Simulation summary

With HSE06 on r2SCAN geometries, we obtain for an O atom (bonded to 1 In and 2 Ga; 2.81 Å from the defect) at an O vacancy holding one H (charge -1; as H on metal; the missing O was bonded to 3 Ga; nearest metals Ga at 1.9 Å, Ga at 2.1 Å, Ga at 2.4 Å, Ga at 2.7 Å and Ga at 3.4 Å) in amorphous In-Ga-O with In:Ga = 1:2 (remark: such values missed their lab check; a learned potential made the glass; it may ionize in a larger cell; metals trap two of the electrons, and in HSE06 such forms are almost never as stable as charge +1) a C_Q (e²qQ/h) of ¹⁷O of 5.52 MHz.
Calculations on an O atom (bonded to 3 Ga at 1.84 to 1.93 Å) in amorphous Ga-Zn-O with Ga:Zn = 1:1 (defect-free, quenched sample 4) with r2SCAN with semicore states (remark: such values missed their lab check; a learned potential made the glass) yield a C_Q (e²qQ/h) of ¹⁷O of 6.07 MHz.
Calculations on an O atom (bonded to 3 Ga; 1.91 Å from the defect) at an O vacancy (charge 0; the missing O was bonded to 3 Ga; nearest metals Ga at 1.2 Å, Ga at 1.7 Å, Ga at 2.6 Å, Ga at 3.1 Å and Ga at 3.1 Å) in amorphous Ga-Zn oxide (Ga:Zn = 5:1) with LAK on r2SCAN geometries (remark: such values missed their lab check; a learned potential made the glass; includes a lasting rearrangement of the glass) yield a C_Q (e²qQ/h) of ¹⁷O of 5.19 MHz.
With LAK on r2SCAN geometries, we obtain for an O atom (bonded to 1 Ga and 3 Zn; 3.08 Å from the defect) at an O vacancy holding two H (charge 0; as two H on metals; the missing O was bonded to 4 Zn; nearest metals Zn at 1.6 Å, Zn at 1.8 Å, Zn at 2.3 Å, Zn at 2.6 Å and Zn at 3.4 Å) in amorphous Ga-Zn oxide (Ga:Zn = 1:2) (remark: such values missed their lab check; a learned potential made the glass) a C_Q (e²qQ/h) of ¹⁷O of -1.98 MHz.
Calculations on an O atom (bonded to 2 In and 1 Zn at 1.90 to 2.09 Å) in amorphous In-Zn oxide (In:Zn = 1:1) (defect-free, quenched sample 6) with r2SCAN with semicore states (remark: such values missed their lab check; a learned potential made the glass) yield a C_Q (e²qQ/h) of ¹⁷O of 4.95 MHz.
With DFT (r2SCAN), we obtain for an O atom (bonded to 2 In and 2 Zn; 3.26 Å from the defect) at an O vacancy (charge 0; the missing O was bonded to 3 In and 1 Ga; nearest metals In at 1.9 Å, In at 2.1 Å, In at 2.3 Å, Ga at 2.9 Å and Zn at 3.3 Å) in amorphous In-Ga-Zn-O (In:Ga:Zn = 3:1:2) (remark: such values missed their lab check; a learned potential made the glass) a C_Q (e²qQ/h) of ¹⁷O of 1.72 MHz and an EFG tensor asymmetry of 0.75.
Calculations on an O atom (bonded to 1 In and 3 Zn; 3.71 Å from the defect) at an O vacancy (charge +2; the missing O was bonded to 4 Zn; nearest metals Zn at 2.0 Å, Zn at 2.4 Å, Zn at 2.8 Å, Zn at 2.8 Å and Zn at 3.1 Å) in amorphous In-Zn oxide (In:Zn = 1:2) with DFT (r2SCAN) (remark: such values missed their lab check; a learned potential made the glass; includes a lasting rearrangement of the glass; the sign means little, as η is near 1) yield a C_Q (e²qQ/h) of ¹⁷O of -2.58 MHz and an EFG tensor asymmetry of 0.95.
Calculations on an O atom (bonded to 1 In and 3 Zn; 2.91 Å from the defect) at interstitial H (charge -1; as H on metal; nearest metals Zn at 1.6 Å, In at 2.0 Å, Zn at 2.7 Å, Zn at 2.8 Å and Zn at 3.1 Å) in amorphous In-Ga-Zn oxide (In:Ga:Zn = 4:2:3) with LAK on r2SCAN geometries (remark: such values missed their lab check; a learned potential made the glass; usually not the lowest form at this charge; includes a lasting rearrangement of the glass) yield a C_Q (e²qQ/h) of ¹⁷O of 1.46 MHz.
With LAK on r2SCAN geometries, we obtain for an O atom (bonded to 3 In and 1 Ga; 3.65 Å from the defect) at interstitial H (charge -1; as a hydroxyl; nearest metals Ga at 2.3 Å, Ga at 2.3 Å, Ga at 2.7 Å, In at 2.8 Å and In at 2.9 Å) in amorphous In-Ga-Zn-O (In:Ga:Zn = 2:3:1) (remark: such values missed their lab check; a learned potential made the glass; metals trap two of the electrons, and in HSE06 such forms are almost never as stable as charge +1) a C_Q (e²qQ/h) of ¹⁷O of 2.25 MHz.
Calculations on an O atom (bonded to 3 Ga; 3.32 Å from the defect) at an O vacancy (charge +2; the missing O was bonded to 3 Ga; nearest metals Ga at 1.7 Å, Ga at 2.0 Å, Ga at 2.8 Å, Ga at 3.3 Å and Ga at 3.3 Å) in am-Ga2O3 with LAK on r2SCAN geometries (remark: such values missed their lab check; a learned potential made the glass; includes a lasting rearrangement of the glass) yield a C_Q (e²qQ/h) of ¹⁷O of 4.97 MHz.
Calculations on an O atom (bonded to 4 In; 2.53 Å from the defect) at interstitial H (charge -1; as a hydroxyl; nearest metals In at 2.5 Å, In at 2.6 Å, In at 2.7 Å, In at 2.8 Å and In at 2.9 Å) in amorphous In2O3 with LAK on r2SCAN geometries (remark: such values missed their lab check; a learned potential made the glass; it may ionize in a larger cell; metals trap two of the electrons, and in HSE06 such forms are almost never as stable as charge +1; includes a lasting rearrangement of the glass; the sign means little, as η is near 1) yield a C_Q (e²qQ/h) of ¹⁷O of -2.31 MHz.
Calculations on an O atom (bonded to 4 In; 2.51 Å from the defect) at interstitial H (charge -1; as H on metal; nearest metals In at 1.8 Å, In at 1.9 Å, In at 3.0 Å, In at 3.1 Å and In at 3.1 Å) in amorphous In-Ga-O with In:Ga = 3:1 with DFT (r2SCAN) (remark: such values missed their lab check; a learned potential made the glass; usually not the lowest form at this charge) yield a C_Q (e²qQ/h) of ¹⁷O of 1.96 MHz and an EFG tensor asymmetry of 0.39.
Calculations on an O atom (bonded to 2 Ga and 1 Zn at 1.81 to 2.00 Å) in amorphous Ga-Zn-O with Ga:Zn = 2:1 (defect-free, quenched sample 6) with LAK on r2SCAN geometries (remark: such values missed their lab check; a learned potential made the glass) yield a C_Q (e²qQ/h) of ¹⁷O of 4.37 MHz.
Calculations on an O atom (bonded to 2 Ga; 3.53 Å from the defect) at interstitial H (charge -1; as a hydroxyl; nearest metals Ga at 2.4 Å, In at 2.7 Å, Ga at 3.0 Å, Ga at 3.3 Å and Ga at 3.4 Å) in amorphous In-Ga-Zn oxide (In:Ga:Zn = 1:4:1) with DFT (r2SCAN) (remark: such values missed their lab check; a learned potential made the glass; metals trap two of the electrons, and in HSE06 such forms are almost never as stable as charge +1; includes a lasting rearrangement of the glass) yield a C_Q (e²qQ/h) of ¹⁷O of -5.32 MHz and an EFG tensor asymmetry of 0.61.
With LAK on r2SCAN geometries, we obtain for an O atom (bonded to 1 In, 1 Ga and 1 Zn; 3.61 Å from the defect) at interstitial H (charge +1; as a hydroxyl; nearest metals Ga at 2.4 Å, In at 2.5 Å, Zn at 2.6 Å, Zn at 2.7 Å and In at 3.2 Å) in amorphous In-Ga-Zn-O (In:Ga:Zn = 2:1:3) (remark: such values missed their lab check; a learned potential made the glass; includes a lasting rearrangement of the glass) a C_Q (e²qQ/h) of ¹⁷O of 4.53 MHz.
Calculations on an O atom (bonded to 3 In and 1 Zn; 3.51 Å from the defect) (the higher in coupling of 2 such) at an O vacancy holding one H (charge -1; as H on metal; the missing O was bonded to 3 In; nearest metals In at 1.8 Å, In at 2.1 Å, In at 2.7 Å, In at 3.5 Å and In at 3.6 Å) in amorphous In-Zn-O with In:Zn = 2:1 with HSE06 on r2SCAN geometries (remark: such values missed their lab check; a learned potential made the glass; it may ionize in a larger cell; metals trap two of the electrons, and in HSE06 such forms are almost never as stable as charge +1) yield a C_Q (e²qQ/h) of ¹⁷O of 3.41 MHz.
Calculations on an O atom (bonded to 3 Ga; 3.20 Å from the defect) at interstitial H (charge +1; as a hydroxyl; nearest metals Ga at 2.5 Å, Ga at 2.5 Å, Ga at 3.3 Å, Zn at 3.4 Å and Ga at 3.5 Å) in amorphous In-Ga-Zn-O (In:Ga:Zn = 1:3:2) with HSE06 on r2SCAN geometries (remark: such values missed their lab check; a learned potential made the glass) yield a C_Q (e²qQ/h) of ¹⁷O of 6.07 MHz.
Calculations on an O atom (bonded to 1 In and 3 Ga at 1.88 to 2.38 Å) in amorphous In-Ga-Zn oxide (In:Ga:Zn = 1:2:1) (defect-free, quenched sample 7) with r2SCAN with semicore states (remark: such values missed their lab check; a learned potential made the glass) yield a C_Q (e²qQ/h) of ¹⁷O of 2.21 MHz.
With DFT (r2SCAN), we obtain for an O atom (bonded to 1 In and 2 Zn; 3.90 Å from the defect) at interstitial H (charge -1; as a hydroxyl; nearest metals Zn at 2.4 Å, Zn at 2.4 Å, Zn at 2.7 Å, Zn at 2.8 Å and Zn at 2.9 Å) in amorphous In-Zn-O with In:Zn = 1:3 (remark: such values missed their lab check; a learned potential made the glass; it may ionize in a larger cell; metals trap two of the electrons, and in HSE06 such forms are almost never as stable as charge +1; includes a lasting rearrangement of the glass) a C_Q (e²qQ/h) of ¹⁷O of 4.50 MHz and an EFG tensor asymmetry of 0.23.
Calculations on an O atom (bonded to 3 In and 1 Zn at 2.11 to 2.37 Å) in amorphous In-Ga-Zn-O (In:Ga:Zn = 3:2:1) (defect-free, quenched sample 4) with LAK on r2SCAN geometries (remark: such values missed their lab check; a learned potential made the glass) yield a C_Q (e²qQ/h) of ¹⁷O of 5.02 MHz.
With LAK on r2SCAN geometries, we obtain for an O atom (bonded to 3 In and 1 Zn at 2.00 to 2.33 Å) in amorphous In-Zn-O with In:Zn = 5:1 (defect-free, quenched sample 6) (remark: such values missed their lab check; a learned potential made the glass) a C_Q (e²qQ/h) of ¹⁷O of 3.50 MHz.
With DFT (r2SCAN), we obtain for an O atom (bonded to 4 Zn; 3.24 Å from the defect) at an O vacancy holding two H (charge 0; as two H on metals; the missing O was bonded to 4 Zn; nearest metals Zn at 1.6 Å, Zn at 2.1 Å, Zn at 2.1 Å, Zn at 2.7 Å and Zn at 3.5 Å) in amorphous Ga-Zn-O with Ga:Zn = 1:5 (remark: such values missed their lab check; a learned potential made the glass; includes a lasting rearrangement of the glass) a C_Q (e²qQ/h) of ¹⁷O of 1.03 MHz and an EFG tensor asymmetry of 0.74.
With LAK on r2SCAN geometries, we obtain for an O atom (bonded to 2 Ga and 1 Zn; 2.84 Å from the defect) at an O vacancy holding one H (charge +1; as H on metal; the missing O was bonded to 1 In, 1 Ga and 1 Zn; nearest metals Ga at 1.9 Å, Zn at 1.9 Å, In at 2.2 Å, Ga at 3.5 Å and Ga at 3.5 Å) in amorphous InGaZnO4 cooled from the melt at 3 K/ps (remark: such values missed their lab check; a learned potential made the glass) a C_Q (e²qQ/h) of ¹⁷O of 4.93 MHz.
With r2SCAN with semicore states, we obtain for an O atom (bonded to 3 In and 1 Ga at 1.99 to 2.26 Å) (the lower in coupling of 2 such) in amorphous In-Ga-O with In:Ga = 1:1 (defect-free, quenched sample 6) (remark: such values missed their lab check; a learned potential made the glass) a C_Q (e²qQ/h) of ¹⁷O of -1.92 MHz.
Calculations on an O atom (bonded to 3 Zn; 3.21 Å from the defect) at an O vacancy (charge +2; the missing O was bonded to 4 Zn; nearest metals Zn at 2.4 Å, Zn at 2.8 Å, Zn at 3.0 Å, Zn at 3.1 Å and Ga at 3.6 Å) in amorphous In-Ga-Zn-O (In:Ga:Zn = 1:3:6) with DFT (r2SCAN) (remark: such values missed their lab check; a learned potential made the glass; includes a lasting rearrangement of the glass) yield a C_Q (e²qQ/h) of ¹⁷O of 5.43 MHz and an EFG tensor asymmetry of 0.24.
Calculations on an O atom (bonded to 2 In and 1 Ga; 2.77 Å from the defect) at interstitial H (charge -1; as H on metal; nearest metals Zn at 1.6 Å, Ga at 1.8 Å, In at 3.1 Å, In at 3.3 Å and In at 3.3 Å) in amorphous In-Ga-Zn-O (In:Ga:Zn = 3:1:1) with DFT (r2SCAN) (remark: such values missed their lab check; a learned potential made the glass; usually not the lowest form at this charge) yield a C_Q (e²qQ/h) of ¹⁷O of 4.82 MHz and an EFG tensor asymmetry of 0.49.
With HSE06 on r2SCAN geometries, we obtain for an O atom (bonded to 1 In and 2 Ga; 3.86 Å from the defect) at interstitial H (charge -1; as H on metal; nearest metals Ga at 1.5 Å, Ga at 2.7 Å, Ga at 2.9 Å, In at 3.2 Å and Ga at 3.3 Å) in amorphous In-Ga oxide (In:Ga = 1:5) (remark: such values missed their lab check; a learned potential made the glass; usually not the lowest form at this charge; includes a lasting rearrangement of the glass) a C_Q (e²qQ/h) of ¹⁷O of 4.07 MHz.
Calculations on an O atom (bonded to 2 In and 2 Zn; 3.29 Å from the defect) at an O vacancy with one H 4.2 Å away (charge -1; as H on metal; the missing O was bonded to 1 In and 3 Zn; the metals nearest to the vacant site are Ga at 1.5 Å, In at 1.8 Å, Zn at 2.5 Å, Zn at 2.6 Å and Zn at 3.3 Å) in amorphous In-Ga-Zn-O (In:Ga:Zn = 1:1:4) with HSE06 on r2SCAN geometries (remark: such values missed their lab check; a learned potential made the glass; metals trap two of the electrons, and in HSE06 such forms are almost never as stable as charge +1) yield a C_Q (e²qQ/h) of ¹⁷O of -2.23 MHz.
With LAK on r2SCAN geometries, we obtain for an O atom (bonded to 2 In and 1 Ga; 3.86 Å from the defect) at an O vacancy holding one H (charge -1; as H on metal; the missing O was bonded to 4 In; nearest metals In at 1.7 Å, In at 1.9 Å, In at 2.6 Å, In at 2.6 Å and In at 4.0 Å) in amorphous In-Ga-Zn-O (In:Ga:Zn = 10:1:1) (remark: such values missed their lab check; a learned potential made the glass; it may ionize in a larger cell; metals trap two of the electrons, and in HSE06 such forms are almost never as stable as charge +1) a C_Q (e²qQ/h) of ¹⁷O of 4.75 MHz.
Calculations on an O atom (bonded to 3 In and 1 Ga; 2.73 Å from the defect) at an O vacancy holding one H (charge -1; as H on metal; the missing O was bonded to 2 In, 1 Ga and 1 Zn; nearest metals Zn at 2.0 Å, In at 2.2 Å, In at 2.3 Å, Ga at 2.5 Å and Ga at 3.3 Å) in amorphous In-Ga-Zn-O (In:Ga:Zn = 4:1:1) with LAK on r2SCAN geometries (remark: such values missed their lab check; a learned potential made the glass; it may ionize in a larger cell; metals trap two of the electrons, and in HSE06 such forms are almost never as stable as charge +1) yield a C_Q (e²qQ/h) of ¹⁷O of 2.41 MHz.
Calculations on an O atom (neighbours Ga at 1.93 Å (which has 4 O), Zn at 1.95 Å (4 O), In at 2.14 Å (6 O); 2.53 Å from the defect) at an O vacancy holding one H (charge -1; as H on metal; the missing O was bonded to 1 In, 1 Ga and 1 Zn; nearest metals Zn at 1.5 Å, Ga at 1.8 Å, In at 2.0 Å, Ga at 2.7 Å and Zn at 3.5 Å) in amorphous In-Ga-Zn-O (In:Ga:Zn = 2:1:1) with DFT (r2SCAN) (remark: such values missed their lab check; a learned potential made the glass; the structure isn't a minimum in HSE06; it may ionize in a larger cell; metals trap two of the electrons, and in HSE06 such forms are almost never as stable as charge +1) yield a C_Q (e²qQ/h) of ¹⁷O of 4.20 MHz and an EFG tensor asymmetry of 0.34.
Calculations on an O atom (bonded to 4 Zn; 3.19 Å from the defect) at an O vacancy (charge +2; the missing O was bonded to 4 Zn; nearest metals Zn at 1.9 Å, Zn at 2.2 Å, Zn at 2.5 Å, Zn at 2.5 Å and Zn at 3.3 Å) in amorphous In-Zn-O with In:Zn = 1:5 with DFT (r2SCAN) (remark: such values missed their lab check; a learned potential made the glass) yield a C_Q (e²qQ/h) of ¹⁷O of -2.03 MHz and an EFG tensor asymmetry of 0.56.